At the TASK level, HgSn4Se5 in No. 87 shows a N(E) within ~0.2 eV of E_F of 0.233 states/eV per atom.